Simulation summary

compound	space group	method	Dsw [meV Å²]	exchange stiffness constant [pJ/m]
Co2PbTlCl8	R-3	r²SCAN	67	0.60